DFT results

crystal, case, theory, remark, principal ²³Na hyperfine value (smallest in size) [MHz], principal ²³Na hyperfine value (middle in size) [MHz], principal ²³Na hyperfine value (largest in size) [MHz]
wurtzite ZnO, "copper replacing zinc next to sodium replacing zinc, charge -1, spin 1/2, about Cs symmetry, nucleus: Na with 4 O at 2.18 to 2.22 Å, part of the defect, 3.11 Å from the atom with the most spin", DFT-HSE06, the isotropic part lacks core polarization, 0.43, -0.71, -1.51